DFT results

rev-vdW-DF2 predicts that a pair of In<sub>2</sub>S<sub>3</sub> monolayers isostructural with α-In<sub>2</sub>Se<sub>3</sub> and stacked fourfold side to fourfold side as AcBbA (lower) and BcCaB (upper) (+2% in-plane biaxial strain, sites labeled bottom to top, uppercase for anions and lowercase for cations) (remark: not checked against measurements; a layer's own planes slip at some shifts, so it may keep its form only by symmetry) has a VB edge position relative to E<sub>vac</sub> on the upper side of -7.225 eV and a CBM vs. vacuum (top surface) of -6.410 eV. LDA gives a bilayer of GaSe-type GaInS2 (S-Ga-In-S from the bottom) on SnS2 in AbC AccA stacking (site letters run upward, cations lowercase and anions uppercase, layers constrained to equal in-plane lattice constants) (remark: not checked against measurements) a VB edge position relative to E<sub>vac</sub> on the upper side of -6.652 eV and a CBM vs. vacuum (top surface) of -5.747 eV. optB86b-vdW gives a bilayer of H-WSTe (S-W-Te from the bottom) in AbA BaB stacking (registry given bottom first, anions in caps) (remark: not checked against measurements; rough, as the gap is nearly or fully closed) a VB edge position relative to E<sub>vac</sub> on the upper side of -3.289 eV and a CBM vs. vacuum (top surface) of -3.211 eV. LDA gives a 6-layer MoS<sub>2</sub> film with stacking AbA BcB AbA CaC AbA BcB, lettered from the bottom (registry given bottom first, anions in caps) (remark: not checked against measurements) a VB edge position relative to E<sub>vac</sub> on the upper side of -5.474 eV and a CBM vs. vacuum (top surface) of -4.711 eV. HSE06 on r2SCAN+rVV10 geometries gives a monolayer of AlInTe<sub>3</sub> adopting the α-In<sub>2</sub>Se<sub>3</sub> structure, layer sequence Te–In–Te–Al–Te from top to bottom (geometry optimized from a polar guess, CN 4 metal at the bottom and CN 6 metal at the top) (remark: not checked against measurements; another form is lower than the polar one) a VBM energy at 0.23 of the Γ→M path referenced to the vacuum level above of -5.822 eV and a conduction band minimum at M relative to the top vacuum level of -4.624 eV. optB86b-vdW gives the MgCl<sub>2</sub> (top)/SnS<sub>2</sub> (bottom) bilayer with antiparallel alignment and AbC AcB stacking (site letters run upward, cations lowercase and anions uppercase, layers constrained to equal in-plane lattice constants) (remark: not checked against measurements) a VB edge position relative to E<sub>vac</sub> on the upper side of -6.769 eV and a CBM vs. vacuum (top surface) of -5.260 eV. r2SCAN+rVV10 predicts that a bilayer of GaSe-type GaInSe2 (Se-Ga-In-Se from the bottom) in AbbA BaaB stacking (sites lettered from the bottom, anions in capitals) (remark: not checked against measurements) has a VB maximum position w.r.t. the vacuum above the slab (at 0.18 of the Γ→K segment) of -6.099 eV, a layer 1 character of the valence-band maximum (bottom layer = 1) of 33 %, a layer 2 character of the valence-band maximum (bottom layer = 1) of 67 %, a CBM energy at the Γ point referenced to the top-surface vacuum level of -4.614 eV, a fraction of the CBM state localized on layer 1 from the bottom of 71 % and a fraction of the CBM state localized on layer 2 from the bottom of 29 %. r2SCAN+rVV10 predicts that an untwisted (0°) GaSe bilayer with AbbA BccB interlayer registry (P<sub>⊥</sub> = 8 GPa, sites bottom → top, anions uppercase) (remark: not checked against measurements) has a VB maximum position w.r.t. the vacuum above the slab (at 0.14 of the Γ→K segment) of -5.319 eV, a layer 1 character of the valence-band maximum (bottom layer = 1) of 49 %, a layer 2 character of the valence-band maximum (bottom layer = 1) of 51 %, a conduction band minimum at M relative to the top vacuum level of -3.728 eV, a fraction of the CBM state localized on layer 1 from the bottom of 54 % and a fraction of the CBM state localized on layer 2 from the bottom of 46 %. rev-vdW-DF2 predicts that a bilayer of MoSiGeN4 (N-Ge-N-Mo-N-Si-N from the bottom) on WSi2N4 in AbBcBbA CaAbAaC stacking (site letters run upward, cations lowercase and anions uppercase, layers constrained to equal in-plane lattice constants) (remark: not checked against measurements) has a VB edge position relative to E<sub>vac</sub> on the upper side of -4.795 eV and a CBM vs. vacuum (top surface) of -3.952 eV. PBEsol gives α-In<sub>2</sub>Se<sub>3</sub>-prototype monolayer GaInSe<sub>2</sub>Te (top to bottom Se-In-Te-Ga-Se) (top-tetrahedral reversed form strained to the lattice of the bottom-tetrahedral polar form) (remark: not checked against measurements) a VB edge position relative to E<sub>vac</sub> on the upper side of -4.594 eV and a CBM vs. vacuum (top surface) of -4.411 eV. optB86b-vdW predicts that a bilayer of HfSSe (Se-Hf-S from the bottom) on HfSe2 in AbC BcA stacking (sites lettered from the bottom, anions in capitals, strained to a common lattice) (remark: not checked against measurements) has a VB edge position relative to E<sub>vac</sub> on the upper side of -5.499 eV and a CBM vs. vacuum (top surface) of -5.200 eV. rev-vdW-DF2 predicts that SnSSe (Se-Sn-S upward) on SnSe<sub>2</sub>, AbC BaC stacked heterobilayer (site letters run upward, cations lowercase and anions uppercase, layers constrained to equal in-plane lattice constants) (remark: not checked against measurements) has a VB edge position relative to E<sub>vac</sub> on the upper side of -6.395 eV and a CBM vs. vacuum (top surface) of -5.874 eV. rev-vdW-DF2 gives a parallel bilayer of CdI<sub>2</sub>-type ZnCl<sub>2</sub> on HfS<sub>2</sub> in AbC BcA stacking (site letters run upward, cations lowercase and anions uppercase, layers constrained to equal in-plane lattice constants) (remark: not checked against measurements) a VB edge position relative to E<sub>vac</sub> on the upper side of -6.407 eV and a CBM vs. vacuum (top surface) of -5.323 eV. HSE06 on r2SCAN+rVV10 geometries predicts that 2D TiOF<sub>2</sub> (monolayer, NbOI<sub>2</sub> prototype) (optimized from a polar starting geometry) (remark: not checked against measurements; the polar form is unstable; another form is lower than the polar one) has a Γ-point valence band edge referenced to the upper vacuum level of -9.190 eV and a CBM energy at the Γ point referenced to the top-surface vacuum level of -4.477 eV. r2SCAN+rVV10 predicts that an antiparallel-oriented AlTe bilayer (GaSe-type), AbbA-BaaB (registry given bottom first, anions in caps) (remark: not checked against measurements) has a VB maximum position w.r.t. the vacuum above the slab (at 0.12 of the Γ→K segment) of -5.253 eV, a layer 1 character of the valence-band maximum (bottom layer = 1) of 50 %, a layer 2 character of the valence-band maximum (bottom layer = 1) of 50 %, a conduction band minimum at K relative to the top vacuum level of -3.645 eV, a fraction of the CBM state localized on layer 1 from the bottom of 50 % and a fraction of the CBM state localized on layer 2 from the bottom of 50 %. LDA predicts that an α-In2Se3-type monolayer of Al2O3 (relaxed from a polar start, fourfold metal below and sixfold above) (remark: not checked against measurements; another form is lower than the polar one) has a VB edge position relative to E<sub>vac</sub> on the upper side of -8.984 eV and a CBM vs. vacuum (top surface) of -6.498 eV. PBEsol with spin-orbit coupling predicts that an α-In2Se3-type monolayer of Al2Se3 (relaxed from a polar start, fourfold metal below and sixfold above) (remark: not checked against measurements; another form is lower than the polar one) has a Γ-point valence band edge referenced to the upper vacuum level of -6.389 eV and a conduction band minimum at M relative to the top vacuum level of -4.901 eV. optB86b-vdW predicts that antiparallel (AP) GaSe-type InS on ZrSe<sub>2</sub>, stacked AbC BaaB from bottom to top (site letters run upward, cations lowercase and anions uppercase, layers constrained to equal in-plane lattice constants) (remark: not checked against measurements) has a VB edge position relative to E<sub>vac</sub> on the upper side of -5.906 eV and a CBM vs. vacuum (top surface) of -5.354 eV. r2SCAN+rVV10 predicts that HfSSe (S-Hf-Se upward) on SnS<sub>2</sub>, AbC BaC stacked heterobilayer (site letters run upward, cations lowercase and anions uppercase, layers constrained to equal in-plane lattice constants) (remark: not checked against measurements) has a Γ-point valence band edge referenced to the upper vacuum level of -6.119 eV, a layer 1 character of the valence-band maximum (bottom layer = 1) of 0.00 %, a layer 2 character of the valence-band maximum (bottom layer = 1) of 100 %, a conduction band minimum at M relative to the top vacuum level of -5.242 eV, a fraction of the CBM state localized on layer 1 from the bottom of 99 % and a fraction of the CBM state localized on layer 2 from the bottom of 1 %. rev-vdW-DF2 predicts that ML ZrS<sub>2</sub> atop polar ML CuInP<sub>2</sub>Se<sub>6</sub> ((√3×√3)R30° on (1×1), polar layer strained to fit, with ZrS<sub>2</sub> on its Cu-free face and its dipole pointing away from that face) (remark: not checked against measurements) has a VB edge position relative to E<sub>vac</sub> on the upper side of -5.902 eV and a CBM vs. vacuum (top surface) of -5.506 eV. optB86b-vdW predicts that an AbC BcA-stacked parallel MgCl<sub>2</sub>-on-PtS<sub>2</sub> heterobilayer (site letters run upward, cations lowercase and anions uppercase, layers constrained to equal in-plane lattice constants) (remark: not checked against measurements) has a VB edge position relative to E<sub>vac</sub> on the upper side of -6.363 eV and a CBM vs. vacuum (top surface) of -4.627 eV. rev-vdW-DF2 predicts that a GaSe/HfSSe van der Waals heterostructure with GaSe below and HfSSe above, AbbA BcA stacked, HfSSe sequence Se-Hf-S from the bottom (site letters run upward, cations lowercase and anions uppercase, layers constrained to equal in-plane lattice constants) (remark: not checked against measurements) has a VB edge position relative to E<sub>vac</sub> on the upper side of -5.920 eV and a CBM vs. vacuum (top surface) of -5.143 eV. rev-vdW-DF2 gives a parallel-stacked CdCl<sub>2</sub> (top)/GaSe (bottom) bilayer in the AbbA CaB configuration (site letters run upward, cations lowercase and anions uppercase, layers constrained to equal in-plane lattice constants) (remark: not checked against measurements) a VB edge position relative to E<sub>vac</sub> on the upper side of -5.928 eV and a CBM vs. vacuum (top surface) of -4.367 eV. rev-vdW-DF2 gives a 2-QL Al<sub>2</sub>Te<sub>3</sub> film (α-In<sub>2</sub>Se<sub>3</sub> prototype) with AbBcA–BaCcB stacking and an octahedral–octahedral interface (registry given bottom first, anions in caps) (remark: not checked against measurements) a VB edge position relative to E<sub>vac</sub> on the upper side of -4.376 eV and a CBM vs. vacuum (top surface) of -3.636 eV. LDA predicts that GaS 4-layer slab, AbbA/BccB/CaaC/BccB stacking (registry given bottom first, anions in caps) (remark: not checked against measurements) has a VB edge position relative to E<sub>vac</sub> on the upper side of -5.797 eV and a CBM vs. vacuum (top surface) of -4.190 eV. LDA gives a parallel bilayer of GaSe-type GaTe in AbbA BccB stacking (registry given bottom first, anions in caps) (remark: not checked against measurements) a VB edge position relative to E<sub>vac</sub> on the upper side of -5.036 eV and a CBM vs. vacuum (top surface) of -4.203 eV. r2SCAN+rVV10 predicts that the AbbA CbbC-stacked GaSe-type Ga<sub>2</sub>SSe bilayer, upper layer Se-Ga-Ga-S and lower layer S-Ga-Ga-Se from the bottom (registry given bottom first, anions in caps) (remark: not checked against measurements) has a VB maximum position w.r.t. the vacuum above the slab (at 0.17 of the Γ→K segment) of -6.066 eV, a layer 1 character of the valence-band maximum (bottom layer = 1) of 50 %, a layer 2 character of the valence-band maximum (bottom layer = 1) of 50 %, a conduction band minimum at M relative to the top vacuum level of -3.874 eV, a fraction of the CBM state localized on layer 1 from the bottom of 50 % and a fraction of the CBM state localized on layer 2 from the bottom of 50 %. rev-vdW-DF2 with spin-orbit coupling predicts that 6-layer WS<sub>2</sub> stacked as AbA BcB CaC AbA BcB AbA (anion sites upper case, cation sites lower case) (registry given bottom first, anions in caps) (remark: not checked against measurements) has a Γ-point valence band edge referenced to the upper vacuum level of -5.341 eV, a layer 1 character of the valence-band maximum (bottom layer = 1) of 0.00 %, a layer 2 character of the valence-band maximum (bottom layer = 1) of 2 %, a layer 3 character of the valence-band maximum (bottom layer = 1) of 12 %, a layer 4 character of the valence-band maximum (bottom layer = 1) of 34 % and a layer 5 character of the valence-band maximum (bottom layer = 1) of 41 %. LDA predicts that a bilayer of SnSSe (Se-Sn-S from the bottom) on ZrS2 in AbC BcA stacking (sites lettered from the bottom, anions in capitals, strained to a common lattice) (remark: not checked against measurements) has a VB edge position relative to E<sub>vac</sub> on the upper side of -6.285 eV and a CBM vs. vacuum (top surface) of -5.915 eV. HSE06 on r2SCAN+rVV10 geometries gives a bilayer of GaSe-type GaInSe2 (Se-Ga-In-Se from the bottom) on ZrSe2 in AbC BaaB stacking (site letters run upward, cations lowercase and anions uppercase, layers constrained to equal in-plane lattice constants) (remark: not checked against measurements) a VB maximum position w.r.t. the vacuum above the slab (at 0.18 of the Γ→K segment) of -6.495 eV, a layer 1 character of the valence-band maximum (bottom layer = 1) of 18 %, a layer 2 character of the valence-band maximum (bottom layer = 1) of 82 %, a conduction band minimum at M relative to the top vacuum level of -5.302 eV, a fraction of the CBM state localized on layer 1 from the bottom of 99 % and a fraction of the CBM state localized on layer 2 from the bottom of 1 %. rev-vdW-DF2 predicts that a vertically stacked bilayer of SnSSe over GaSe (SnSSe ordered S-Sn-Se from below) in AbbA BaC stacking (site letters run upward, cations lowercase and anions uppercase, layers constrained to equal in-plane lattice constants) (remark: not checked against measurements) has a VB edge position relative to E<sub>vac</sub> on the upper side of -5.739 eV and a CBM vs. vacuum (top surface) of -5.378 eV. PBEsol gives one monolayer of Sn<sub>2</sub>STe in the SnS structure type, oriented with Sn,S above and Sn,Te below (optimized from a polar starting geometry) (remark: not checked against measurements) a VB edge position relative to E<sub>vac</sub> on the upper side of -4.099 eV and a CBM vs. vacuum (top surface) of -3.418 eV.